NpCoBeP2 (space group I-4m2); DFT-r2SCAN; D(E$_{F}$): 0.50 per eV per atom
AlNiMg (space group Imma, #74); DFT-r2SCAN; D(E$_{F}$): 0.31 per eV per atom